DFT results

## K2Au2SnS4 (space group P-1), interstitial H, in the growth that favours it most
r2SCAN+rVV10 with HSE06 band edges results
remark: further charges may be stable
formation energy with Fermi level at valence band top (charge +1): 0.05 eV
formation energy with Fermi level at valence band top (charge -1): 3.50 eV

## CoNiSi4 (space group P4/mmm), (001) surface, ending in Ni over 2 Si
DFT-r2SCAN results
work function: 4.19 eV

## YCuTe2 (space group #156), Zr substituting for Y (ZrY)
r2SCAN+rVV10 with HSE06 band edges results
unpaired electrons (charge +1): 0.00
unpaired electrons (charge 0): 1

## fluorite CaF2, Li substituting for Ca (LiCa)
r2SCAN with HSE06 band edges results
zero phonon line (electron capture at charge 0): 7.97 eV
relaxation energy (electron capture at charge 0): 3.08 eV
mean phonon energy (electron capture at charge 0): 48 meV
lower bound on the Huang Rhys factor (electron capture at charge 0): 63.7
classical barrier to nonradiative capture (electron capture at charge 0): 1.94 eV
emission peak if radiative (electron capture at charge 0): 4.89 eV

## β-PbO (space group #57), Co substituting for Pb (CoPb)
r2SCAN+rVV10 with HSE06 band edges results
remark: further charges may be stable
zero phonon line (hole capture at charge 0): 1.62 eV
relaxation energy (hole capture at charge 0): 1.02 eV
mean phonon energy (hole capture at charge 0): 47 meV
lower bound on the Huang Rhys factor (hole capture at charge 0): 21.6
classical barrier to nonradiative capture (hole capture at charge 0): 0.09 eV

## zincblende GaP (space group #216), vacancy–S complex (VP–SP)
DFT-HSE06 results
remark: S_P–v_P(-1) can rearrange into a lower defect; the host may rearrange around S_P–v_P(-1); S_P–v_P can rearrange into a lower defect
net spin moment (charge -1): 1 μB

## Ga1.917Gd0.083O3 (space group C2/m), random alloy
DFT-r2SCAN results
mean nearest neighbour distances (Ga–O): 1.94 Å
mean nearest neighbour distances (Gd–O): 2.26 Å

## Ti2ZnGa3 (space group #65), (001) slab, terminated by half a layer of ZnGa2 over Ti2Ga
DFT-r2SCAN results
work function: 4.33 eV

## ThGeSe (space group I4/mmm), (001) surface, ending in Se over Th
DFT-r2SCAN results
surface energy: 0.41 J/m2

## Fe14GaGe (space group #65), (001) slab, terminated by 4 Fe over 4 Fe and 4 Fe
DFT-r2SCAN results
work function: 4.75 eV

## GeS2 (space group #137), (Ge_S + S_Ge) defect complex, charge: 0
r2SCAN+rVV10 results
energy to exchange two nearby atoms: 3.44 eV

## ZnGaON (space group #29)
DFT-r2SCAN results
nearest neighbours (Ga–N): 1.92 Å
nearest neighbours (Ga–O): 1.93 Å
nearest neighbours (Zn–N): 1.97 Å

## BaCuScTe2Se (space group #63), F substituting for Te (FTe), at the defect's most favorable μ limit
r2SCAN+rVV10 with HSE06 band edges results
formation energy with Fermi level in mid gap: 1.80 eV

## YMgGa (space group P-62m), (10-10) surface, ending in Mg over YMgGa
DFT-r2SCAN results
work function: 3.42 eV

## BaSeF (space group #12), (110) slab, terminated by Ba over F, from the bulk band edges
r2SCAN+rVV10 results
ionization energy: 4.02 eV

## quartz-type GeO2, Ga substituting for Ge (GaGe)
r2SCAN with HSE06 band edges results
transition level above valence band (0/-1): 2.24 eV
transition level below conduction band (0/-1): 3.23 eV

## Sc4Ru3Al (space group #166), (10-11) slab, terminated by half a layer of Al over Sc
DFT-r2SCAN results
outer atoms move out from slab middle (Al): 0.02 Å

## alpha-Al2O3 (space group R-3c), C on Al's site next to interstitial O
DFT-HSE06 results
remark: some electrons of C_Al–O_i(-5) may be the host's own; C_Al–O_i(-5) may not be converged; the host may rearrange around C_Al(-3)
binding energy (positive if they attract) (C_Al(-3) + O_i(-2) → C_Al–O_i(-5)): -0.11 eV

## Mg2TeSe (space group #156), N substituting for Se (NSe)
r2SCAN+rVV10 with HSE06 band edges results
remark: further charges may be stable
transition level above valence band (0/-1): 0.54 eV
transition level below conduction band (0/-1): 2.12 eV

## La3YO6 (space group #148), (14-50) slab, terminated by O over LaO
DFT-r2SCAN results
outer atoms move out from slab middle (O): -0.24 Å

## beta-MgMoO4 (space group #12), interstitial O (O_i)
DFT-HSE06 results
transition level above valence band (+2/+1): 0.41 eV
transition level below conduction band (+2/+1): 4.79 eV
transition level above valence band (+1/0): 1.73 eV
transition level below conduction band (+1/0): 3.46 eV
transition level above valence band (0/-2): 3.20 eV
transition level below conduction band (0/-2): 1.99 eV

## MgTe0.979O0.021 (space group P63mc), random alloy
DFT-HSE06 results
calculated band gap with spin-orbit coupling: 2.48 eV

## ZrO2, Ti_i migration, monoclinic, charge state +2
RPA+ on r2SCAN's orbitals results
remark: If the spin changes on the way, to 2 unpaired electrons, the barrier in HSE06 could be as low as 2.35 eV; this method missed its lab check
migration barrier (along [1 0 1]): 2.70 eV

## Sr2Zr3O8 (space group #12), F substituting for O (FO), 8j site at (0.1, 0.22, 0.89)
r2SCAN with HSE06 band edges results
remark: further charges may be stable
unpaired electrons (charge +1): 0.00
unpaired electrons (charge 0): 1